First-principles data

Q: What does r2SCAN with HSE06 band edges give for Pd on Zn's site in MgZnO2 (space group Pmc21) (an ordered alloy) (remark: less sure for a partly filled d or f shell; the host's gap may be too narrow)?
A: The (+2/+1) level relative to the valence band maximum is 0.73 eV, the (+2/+1) level's depth below the conduction band minimum is 3.13 eV, the (+1/0) level relative to the valence band maximum is 1.77 eV, the (+1/0) level's depth below the conduction band minimum is 2.10 eV, the (0/−1) level relative to the valence band maximum is 3.16 eV and the (0/−1) level's depth below the conduction band minimum is 0.71 eV.

Task: estimate the LC-ωPBE-D3(BJ)/SMD//B3LYP-D4 result for F⁻-mediated Si–Si scission of Si(OH)3-Si(SiH3)2GeH3 (a cluster representing SiGe) in aqueous medium (3 further explicit waters, etchant at 1 mol/L, associative path) (remark: this method missed its lab check; the change with temperature is unreliable).
Answer: common logarithm of the transition-state theory (TST) rate per bond per second in 1 molar etchant at 80 °C 3.4

Q: What does r2SCAN+rVV10 give for a gain peak (mostly the O-H stretch of hydrogen-bonded OH bonded to Si) in the infrared difference spectrum (after less before, reacting groups only, field normal to the surface, 20 cm-1 line width) of the step O-H* + HfCl4 → O-HfCl3* + HCl on α-quartz SiO2(0001) surface with 9.7 geminal silanols/nm² (1.4 nm² cell) (remark: not checked against measurements; the product may have lower forms)?
A: The per-cell gain in infrared absorption intensity, given as that of one equally tall line is 20 km/mol.

Task: estimate the r2SCAN on r2SCAN+rVV10 geometries result for a C atom (bonded to O and Co; one of 2 alike) of intact adsorbed CoCp(CO)2 on pristine GaAs (110) facet (coverage 0.74 per nm²).
Answer: C Bader charge (ground state) 1.00 e

Task: estimate the RPBE ΔSCF on r2SCAN+rVV10 geometries result for a C atom (bonded to 3 H and N; one of 4 alike) of intact adsorbed Hf(NEtMe)4 on CoSi2(111) (bare, Si-Co-Si termination) (coverage 0.91 per nm²) (remark: not checked against measurements).
Answer: core-level C 1s binding-energy shift (relative to C bonded to 3 H and N in gaseous Hf(NEtMe)4, a mean over 4 such atoms, after adding the adsorbate-free surface's work function) -0.25 eV

Task: estimate the G0W0@ωB97X-D3(BJ)//ωB97X-D3(BJ) result for gaseous GaCp (name: (cyclopentadienyl)gallium) (remark: not checked against measurements).
Answer: binding energy of the occupied level numbered 2 from the HOMO, degenerate sets counted once 9.1 eV, binding energy of the occupied level numbered 3 from the HOMO, degenerate sets counted once 13.1 eV, binding energy of the occupied level numbered 4 from the HOMO, degenerate sets counted once 13.7 eV, binding energy of the occupied level numbered 5 from the HOMO, degenerate sets counted once 14.4 eV, binding energy of the occupied level numbered 6 from the HOMO, degenerate sets counted once 17.5 eV and binding energy of the occupied level numbered 7 from the HOMO, degenerate sets counted once 18.0 eV

Task: estimate the harmonic transition-state theory on r2SCAN+rVV10//rev-vdW-DF2 result for the reaction CH3OH* → CH2OH* + H* on Ir(111) precovered with 9.7 O per nm² (1.03 nm² cell) (remark: the same calculation in rev-vdW-DF2 missed its lab check on clean surfaces' barriers; the layer rearranges into a higher form than its reference, and a lower one may exist; the barrier may be too high, as the path starts above the reactants' lowest state; the search may have missed a lower arrangement of the layer).
Answer: log10 of the forward rate constant in s⁻¹ at 200 °C -0.7, log10 of the forward rate constant in s⁻¹ at 300 °C 1.7, log10 of the forward rate constant in s⁻¹ at 400 °C 3.4 and log10 k_b (s⁻¹ per site, unit coverages) at 300 °C 6.8

Task: estimate the rev-vdW-DF2 on r2SCAN+rVV10 geometries result for the reaction Si-N + CH3OH → Si-OCH3 + H-N of one molecule with one Si-N bond in a-Si2N2O (at one 1.74 Å bond picked for a low product, with the attacked Si bonded to 1 O and 3 N, and the leaving N to 3 Si at angles of 115° and 121° to the bond) (remark: barely checked against measurements; a learned potential made the glass; other bonds change too; probably about 0.2 eV too low, to judge by coupled cluster on molecules; includes the molecule's move from another atom, where it may react more easily; the attacked bond doesn't fully break).
Answer: barrier to reaction from the molecule's energetically most favourable state beside the bond 1.64 eV

Task: estimate the r2SCAN+rVV10 result for a free-standing (001) slab of antipolar orthorhombic (Pbca) HfO2 with 6 cation layers (indexed on a 10.0 × 5.2 × 5.0 Å cell, bare, doped with 2 Gd for Hf and 1 O vacancy per 52 Å² cell, dopants in the second cation layer) (remark: not checked against measurements; includes a move of the O vacancy to the surface).
Answer: energy to dissolve cubic bixbyite Gd2O3 in the host and precipitate monoclinic HfO2 0.049 eV per Gd and change in vacuum-level offset upon doping (face nearer the dopants minus far face) 0.02 eV

Q: What does DD-r2SCAN give for the Hf–vacancy complex (Hf_Al–V_O) in θ-Al2O3 (in its lowest form at each charge) (remark: not checked against measurements)?
A: The lowest of the three principal elastic dipole components, charge +1, Fermi level pinned to the VBM (positive = lattice dilation) is 8.5 eV, the middle of the three eigenvalues of the elastic dipole P, charge state q = +1, Fermi level pinned at the VBM, P > 0 for expansion is 10.8 eV and the highest principal component of the elastic dipole tensor, P_max (charge state +1, Fermi level at the valence band maximum, positive for expansion of the host) is 11.2 eV.

Q: What does PBEsol on HSE06 geometries give for S on P's site next to a vacancy of P in zinc-blende InP (space group F-43m) (charge +1, spin 1/2, about C1 symmetry, nucleus: In with 3 P at 2.56 to 2.60 Å and 1 In at 3.22 Å, with the most spin) (remark: this charge is never the stable one; the isotropic part lacks core polarization)?
A: The isotropic part of the ¹¹⁵In hyperfine interaction is 1698 MHz and the ¹¹⁵In dipolar hyperfine coupling T (A∥ = A_iso + 2T) is 72.6 MHz.

Task: estimate the harmonic transition-state theory on optB88-vdW//rev-vdW-DF2 result for the reaction Rh(EtCp)(cod)* → Rh(cyclo[CCH2CH2CHCHCH2CH2CH])(EtCp)* + H* on Rh(211) precovered with 7.3 CO per nm² (1.78 nm² cell, cod: 1,5-cyclooctadiene) (remark: the same calculation in rev-vdW-DF2 missed its lab check on clean surfaces' barriers; may be too fast, as any rise to the separated fragments isn't counted).
Answer: log10 of the forward rate constant in s⁻¹ at 200 °C 11.2, log10 of the forward rate constant in s⁻¹ at 300 °C 11.6, log10 of the forward rate constant in s⁻¹ at 400 °C 11.9 and log10 γ (reaction probability per gas-phase collision with the surface, no blocking by the layer, 300 °C) 0.0

Q: What does PBE0-D3(BJ)//ωB97X-D3(BJ) give for the gas-phase ligand exchange Co(EtCp)2 + AlH3 → CoH(EtCp) + AlH2(EtCp) (remark: not checked against measurements)?
A: The ΔH≠ at T = 298 K, doublet spin surface, step 1 of 2, relative to separated reactants is 15.2 kJ/mol.

Task: estimate the RPBE result for the Σ25 (710)[001] symmetric tilt grain boundary in β-Sn (remark: not checked against measurements; may depend on the cell's size; the boundary is a wide layer).
Answer: work of separation 0.41 J m⁻²

Q: What does RPBE on rescaled r2SCAN geometries give for O trapped at a vacancy of Si in Ti3SiC2 (space group P63/mmc) (remark: not checked against measurements; the lowest interstitial has a host atom off its site, which may take a high barrier to reach)?
A: The log₁₀ c_v for 50% O trapping at 100 °C (c_v in vacancies per host atom) is -16.8, the log₁₀ c_v for 50% O trapping at 400 °C (c_v in vacancies per host atom) is -9.4 and the log₁₀ c_v for 50% O trapping at 800 °C (c_v in vacancies per host atom) is -6.0.

Task: estimate the HSE06 ΔSCF on r2SCAN+rVV10 geometries result for a surface O atom (bonded to H and 3 In; 0.9 Å below the adsorbate-free surface's top heavy atom) beside reacted hexafluoroacetylacetone (enol) (split into C5HF6O2 (on In) and H (on O)) on fluorinated (111) surface of cubic bixbyite In2O3 with 3.4 bridging F atoms per nm² (coverage 0.56 per nm²) (remark: its lab check passed, but had no case like this; other products may be lower).
Answer: O 1s BE (vs. E_vac of the adsorbate-free surface, one-point calibration to experiment) 537.83 eV and oxygen 1s core-electron binding energy shift (ΔCEBE) from the same level in the substrate 2.46 eV

Q: What does HSE06 give for a Si atom (bonded to 1 O at 1.68 Å, 2 Si at 2.39 to 2.48 Å and 1 Ge at 2.47 Å; 1.3 Å from the defect's centre; 0.3 Å into the Si0.5Ge0.5 from the Si0.5Ge0.5/SiO2 interface at the channel's upper face) at an O vacancy (charge 0; 0.1 Å into the amorphous SiO2 from the Si0.5Ge0.5/SiO2 interface at the channel's upper face) in a stack of HfO2/SiO2/Si0.5Ge0.5(001) (channel strained to Si) (remark: one small model of the interface; the alloy is an ordered stand-in)?
A: The ground-state intrinsic atomic orbital (IAO) charge on the silicon atom is 0.57 e.

Task: estimate the r2SCAN result for substitutional Na on the Ta site in amorphous Ru37Ta37N26 (mean over sites) (remark: not checked against measurements; a learned potential made the glass; only 1 site gave a value; sites were chosen for an easy hop of the host's atom).
Answer: binding energy to a neighboring Ta vacancy (positive = attractive) -0.33 eV and vacancy-hop activation energy relative to Ta self-diffusion (migration barrier difference minus binding energy) -0.69 eV

Q: What does HSE06 on r2SCAN geometries give for Sr interstitial in a-La2O3 (charge +2, mean over cells) (remark: not checked against measurements; a learned potential made the glass; a saddle is unconfirmed; the glass settles at the lowest site, which raises the barrier)?
A: The effective migration barrier over 10 Å, measured from the lowest site is 6.67 eV.

Q: What does r2SCAN+rVV10 give for a parallel bilayer of CdI2-type PbBr2 midway between AbC AbC and AbC BcA stacking (sites lettered from the bottom, anions in capitals) (remark: not checked against measurements)?
A: The stacking energy relative to AbC AbC is 17.95 meV per unit cell and the vertical distance between the nearest atomic planes of adjacent layers is 3.166 Å.

Q: What does HSE06 on r2SCAN geometries give for an O atom (bonded to 4 Zn; 3.45 Å from the defect) at an O vacancy with one H 3.7 Å away (charge -1; as H on metal; the missing O was bonded to 1 In and 2 Zn; the metals nearest to the vacant site are Zn at 1.7 Å, In at 1.8 Å, Zn at 1.8 Å, Zn at 3.0 Å and In at 3.4 Å) in amorphous In-Zn oxide (In:Zn = 2:1) (remark: such values missed their lab check; a learned potential made the glass; it may ionize in a larger cell; metals trap two of the electrons, and in HSE06 such forms are almost never as stable as charge +1)?
A: The ¹⁷O quadrupole coupling constant (C_Q) is 3.18 MHz.

Task: estimate the LAK on r2SCAN geometries result for a Ga atom (bonded to 4 O; 2.74 Å from the defect) at an O vacancy holding one H (charge +1; as H on metal; the missing O was bonded to 2 In and 1 Ga; nearest metals In at 1.9 Å, In at 2.1 Å, Ga at 2.7 Å, Ga at 3.1 Å and Ga at 3.4 Å) in amorphous 3:2:1 indium-gallium-zinc oxide (remark: such values missed their lab check; a learned potential made the glass).
Answer: ⁷¹Ga quadrupolar coupling constant C_Q 23.6 MHz

Task: estimate the rev-vdW-DF2 result for Rh substituting for one Mo atom at a depth of 5.2 Å in Mo(111).
Answer: signed vertical distance of Rh above the clean slab's top atoms -5.20 Å, off-site displacement of Rh 0.01 Å, distance from the rhodium atom to its nearest molybdenum neighbor 2.63 Å, q_Bader(Rh) -0.88 e and greatest distance moved by a host atom 0.05 Å

Task: estimate the r2SCAN result for a Ge dangling bond back-bonded to three Ge atoms near the GeO2/Ge(001) interface (0.9 Å into the Ge from interface 1, total charge +1, reaction: Ge-H → bare Ge + H in a nearby bond) (remark: one path at one site in one model; a carrier stays in the bands, so the reacting atoms have another charge; not checked against measurements).
Answer: forward activation energy 1.93 eV, activation energy for the reverse reaction, E_a,r 0.73 eV and energy of reaction (final minus initial state) 1.20 eV